First-principles data

With r2SCAN meta-GGA, we obtain for SrAu2Se2 (I41/amd) a formation energy of -0.96 eV atom⁻¹.